Relaxed structures from a DFT study of a free-standing 1.61 nm thick (10-10) film of TaSi2 (P6222); 23 atomic layers, both faces Si-terminated and cut 0.66 Å above the next Si layer

They can include metastable forms, forms that only their symmetry keeps from distorting, and reference structures, such as a clean host or a free molecule. Many lattices were held, and may come from another functional.

A film (24 Si and 11 Ta atoms), relaxed in PBEsol:
35
Lattice="4.7827 0 0 0 6.5561 0 0 0 30.3" pbc="T T F"
Si 3.733 3.057 7.781
Si 1.05 5.684 7.781
Si 2.391 1.093 8.305
Ta 1.252 3.305 8.971
Ta 3.53 5.436 8.971
Si 0 1.093 9.65
Si 3.656 3.26 10.372
Si 1.127 5.482 10.372
Ta 2.391 1.093 11.063
Si 1.146 3.273 11.658
Si 3.637 5.468 11.658
Si 0 1.093 12.342
Ta 3.588 3.287 13.091
Ta 1.195 5.455 13.091
Si 2.391 1.093 13.829
Si 1.248 3.274 14.496
Si 3.535 5.467 14.496
Ta 0 1.093 15.15
Si 3.535 3.274 15.804
Si 1.248 5.467 15.804
Si 2.391 1.093 16.471
Ta 1.195 3.287 17.209
Ta 3.588 5.455 17.209
Si 0 1.093 17.958
Si 3.637 3.273 18.642
Si 1.146 5.468 18.642
Ta 2.391 1.093 19.237
Si 1.127 3.26 19.928
Si 3.656 5.482 19.928
Si 0 1.093 20.65
Ta 3.53 3.305 21.329
Ta 1.252 5.436 21.329
Si 2.391 1.093 21.995
Si 1.05 3.057 22.519
Si 3.733 5.684 22.519

A film (24 Si and 11 Ta atoms), relaxed in r2SCAN:
35
Lattice="4.7827 0 0 0 6.5561 0 0 0 30.3" pbc="T T F"
Si 3.728 3.033 7.753
Si 1.055 5.709 7.753
Si 2.391 1.093 8.284
Ta 1.247 3.31 8.946
Ta 3.536 5.431 8.946
Si 0 1.093 9.631
Si 3.656 3.256 10.348
Si 1.126 5.485 10.348
Ta 2.391 1.093 11.05
Si 1.135 3.272 11.637
Si 3.647 5.469 11.637
Si 0 1.093 12.328
Ta 3.585 3.29 13.081
Ta 1.198 5.452 13.081
Si 2.391 1.093 13.832
Si 1.253 3.274 14.5
Si 3.529 5.467 14.5
Ta 0 1.093 15.15
Si 3.529 3.274 15.8
Si 1.253 5.467 15.8
Si 2.391 1.093 16.468
Ta 1.198 3.29 17.219
Ta 3.585 5.452 17.219
Si 0 1.093 17.972
Si 3.647 3.272 18.663
Si 1.135 5.469 18.663
Ta 2.391 1.093 19.25
Si 1.126 3.256 19.952
Si 3.656 5.485 19.952
Si 0 1.093 20.669
Ta 3.536 3.31 21.354
Ta 1.247 5.431 21.354
Si 2.391 1.093 22.016
Si 1.055 3.033 22.547
Si 3.728 5.709 22.547
